rev-vdW-DF2//r2SCAN+rVV10 predicts that bis(acetylacetonato)dicarbonylruthenium adsorbed on a full inhibitor layer of bis(dimethylamino)dimethylsilane (bound by SiMe2(NMe2)2 → SiC4H12N* + C2H6N*; 1.1 per nm²) on bare (100) face of TiN (slab cell with a surface area of 1.78 nm²) (remark: not checked against measurements) has a non-dissociative adsorption energy (negative if bound) of -0.83 eV.